DFT results

## cubic Dy2O3, bromine substituting for oxygen (BrO)
r²SCAN results
QTAIM charge of the Br atom with the defect in the +1 charge state: -0.69 e